{"formula": "orthorhombic (Pca2_1) Hf0.5Zr0.5O2(001) ferroelectric capacitor with Ti-terminated TiN(111) electrodes at zero bias", "case": "8 cation planes thick, ordered alloy, rock-salt TiN strained to fit the film, abrupt single-domain model, polarization counted from cubic fluorite, polarized from bottom to top, with one added H atom between cation planes 7 and 8 from the bottom, one per 79 Å², neutral cell", "xc": "spin-polarized r2SCAN+rVV10 on geometries relaxed without spin", "remark": "not checked against measurements; the film became distorted at an interface", "formation energy of the added H, relative to H2 at 0 K, uncorrected [eV]": 0.01}